| formula | symmetry | functional | remark | enthalpy of formation [eV atom⁻¹] | experimental value |
|---|---|---|---|---|---|
| MgHfTiO5 | Amm2 | SevenNet-0 (machine-learned potential) | - | -3.18 | - |
| rock-salt GeSe | Fm-3m | SCAN | doubtful: it includes the strain energy of another functional's geometry | -0.17 | GeSe (Pnma): formation enthalpy = -50.3 kJ/mol (298.15 K) |